Simulation summary

crystal, space group, method, remark, result
AgCuReCl6, P21, r2SCAN+rVV10, -, crystal density 4.68 g/cm3; signed distance to the hull of all other phases (positive above) 30 meV per atom; atomization energy per atom 3.37 eV/atom
K2Ba2MgHf2O5F6, P4/nmm, r2SCAN+rVV10, -, CBM effective mass 0.60 m0
W2Au2C, R-3m, r²SCAN, -, crystal density 17.92 g/cm3; signed distance to the hull of all other phases (positive above) 189 meV per atom; atomization energy per atom 5.96 eV/atom; total DOS at the Fermi energy 0.37 per eV per atom
SnGeSi6, R3m, HSE06, -, theoretical bandgap 0.7 eV
Y2ThSiON4, Fmm2, r²SCAN, -, formation enthalpy -2.1 eV/atom
W3Sb, P4/nmm, r²SCAN, -, G 59 GPa; Young's modulus of elasticity 150 GPa
Be12GeSi8B3C9N3, P63cm, HSE06, -, theoretical bandgap 2.1 eV
AlPa2TaN6 (100) surface, P21/c, r²SCAN, -, surface energy γ 1.6 J/m2
TaV4W17SnAs, I4mm, r²SCAN, -, crystal density 15.97 g/cm3; signed distance to the hull of all other phases (positive above) 71 meV per atom; atomization energy per atom 7.07 eV/atom; total DOS at the Fermi energy 0.44 per eV per atom
Na2NbI6, R-3, r2SCAN+rVV10, the magnetic order is undecided, largest site-resolved magnetic moment 0.80 Bohr magnetons; μ_0M_s 0.04 T; energy advantage of parallel spin alignment over the best alternative arrangement 0.0 meV per magnetic atom
potassium metasilicate (K2SiO3), Cmcm, r²SCAN, -, Wulff-averaged surface energy 0.48 J/m2; Wulff area fraction of the main facet family 45 %; Wulff shape flatness 1.98; elongation ratio of the Wulff shape 1.44; Wulff crystal sphericity 0.81; formation energy ΔEf for a 5 nm crystallite -2.445 eV/atom
Ni3RhSe8, R-3, r²SCAN, -, formation enthalpy -0.4 eV/atom
Li2MgF4, Fd-3m, r2SCAN+rVV10, -, G 27.6 GPa; Young's modulus of elasticity 73.7 GPa
MnTiW4Se12, P-6, r²SCAN, -, average volume per atom 22 Å^3/atom
KY2Au4, I4/mmm, r²SCAN, -, crystal density 9.74 g/cm3; signed distance to the hull of all other phases (positive above) 61 meV per atom; atomization energy per atom 3.98 eV/atom; total DOS at the Fermi energy 0.52 per eV per atom
Li2Ag2Zn2GeSiO8, P1, HSE06, -, average volume per atom 12 Å^3/atom